formula	space group	case	functional	remark	result	observed
disilicon dinitride oxide(110)	Cmc2₁	4.7 Å slab	PBE0	-	computed band gap 5.57 eV	-
Co₆Ni₂Si₃Ge	Pm	-	r²SCAN	-	volume 10.7 Å³/atom	-
ScAl3Ga4S12	R3	-	GGA-PBE	-	formation energy -0.84 eV/atom	-
hexagonal close-packed silver	-	neutral interstitial oxygen (Oᵢ), 36 atoms per supercell	GGA-PBE	doubtful	density of states within about 0.4 eV of the Fermi level 0.288 states/eV per atom	-
Cu₃Sn(0001)	P6₃/mmc	4.2 Å slab	GGA-PBE	-	computed band gap 0.00 eV	bulk Cu3Sn (phase not stated): band gap 0 eV (a metal, no gap)
calcium bromide chloride	P2/m	-	PET-OMat-S (machine-learned potential)	-	volume 31.7 Å³/atom	-
In₄AsPSb₂	Pm	-	PET-OMat-S+D3(BJ) (machine-learned potential)	-	shear modulus (Hill average) 23.55 GPa; Young's modulus (Hill average) 60.73 GPa; highest zone-centre vibration of the computed cell 294.0 cm⁻¹; energy of mixing from In2AsSb and In2PSb in the Pmn21 structure 1.352 meV/atom; Poisson's ratio (Hill average) 0.289; Vickers hardness (empirical estimate) 3.556 GPa	-
TaSTe	I-4m2	-	GGA-PBE	doubtful	density of states within about 0.4 eV of the Fermi level 0.636 states/eV per atom	-
Co₂PtNi	Cmmm	-	r²SCAN	-	density of states within about 0.4 eV of the Fermi level 0.840 states/eV per atom; spin polarisation near the Fermi level -68.21 %; largest spin moment on one atom 1.991 μB	-
Pb₂SSe(110)	P4mm	12.3 Å slab	HSE	-	ionization energy 4.72 eV	-
Ti₃Ni₃Cd₂Si	Amm2	-	MACE-MPA-0 (machine-learned potential)	doubtful: the cell and its end members may not have kept one structure	energy of mixing from TiNiCd and TiNiSi in the P-62m structure -16.73 meV/atom	-
magnesium oxide	-	(110) slab, around 8 Å in thickness	HSE06@PBE	-	electron affinity 2.29 eV	-
InN	F-43m	(110) surface, 7.1 Å film	PBE+D3(BJ)	-	ionization energy 5.27 eV	-
TiCoNiSi₆	I4mm	-	r²SCAN	-	density of states within about 0.2 eV of the Fermi level 0.302 states/eV per atom	-
θ-aluminum oxide(100)	C2/m	22.7 Å slab	LDA	-	surface energy 0.90 J/m2	Al2O3 (phase not stated): mean surface energy 0.905 J/m² (polycrystal)
SnGeSb₄Te₈	Cm	-	PET-OMat-S (machine-learned potential)	doubtful: it includes the strain energy of another functional's geometry	formation energy -0.13 eV/atom	-
Zn6SeTe5	C2	(100) surface, 6.4 Å film	r²SCAN	doubtful: it includes the strain energy of another functional's geometry	surface energy 0.34 J/m2	-
GaAlN₂(11-20)	P3m1	9.4 Å slab	PBE0@PBE	-	computed smallest direct gap 4.340 eV	-
SnSi₇	P-43m	-	BLYP	-	formation energy 0.10 eV/atom	-
Ti₂BiAlO₆	R3	-	optB86b-vdW+U	-	net magnetic moment 0.13 μB/atom	-
Ni2GeSi	P21/m	(010) surface, 8.4 Å film	LDA	-	surface energy 2.05 J/m2	-
Ag₃Au₂CuSn₆	R-3	-	GGA-PBEsol	-	volume 21.9 Å³/atom	-
rock-salt thorium mononitride	-	bromine incorporated on the nitrogen sublattice (Br_N), site fraction 1/16	PBEsol+SOC	-	density of states within about 0.4 eV of the Fermi level 0.442 states/eV per atom	-
NbWS₂Se₂	P-6m2	bismuth incorporated on the niobium sublattice (Bi_Nb), site fraction 1/4	PBE+D3(BJ)	-	density of states within about 0.4 eV of the Fermi level 0.367 states/eV per atom	-